Calculated properties

crystal & symmetry & method & remark & mixing enthalpy with respect to C2/m Na3Tl2Br5 and C2/m Li3Tl2Br5 [meV atom⁻¹] \\
\hline
NaLi2Tl2Br5 & Cm & hybrid DFT (HSE06) & doubtful: the cell and its end members may not have kept one structure & 16.15 \\